First-principles data

r²SCAN on HSE06 geometries predicts that the Ta(Hf)-Al(Hf) associate in o-hafnia (space group #29) (charge -1, spin 1/2, about C1 symmetry, nucleus: Hf with 7 O at 2.03 to 2.29 Å, 3.46 Å from the atom with the most spin) (remark: the electron may be partly the host's own) has a N↑ − N↓ in the atom's Voronoi cell of 0.003 electrons.